DFT results

AlGa₅As₄Sb₂ in No. 1 by r2SCAN+D3(BJ) (remark: doubtful: it includes the strain energy of another functional's geometry) → energy relative to the composition-weighted average of Al₃As₂Sb and Ga₃As₂Sb in their Imm2 forms -0.496 meV/atom
Al₅GaAs₄Sb₂ in No. 8 by r2SCAN+D3(BJ) (remark: doubtful: it includes the strain energy of another functional's geometry) → energy relative to the composition-weighted average of Al₃As₂Sb and Ga₃As₂Sb in their Imm2 forms -3.167 meV/atom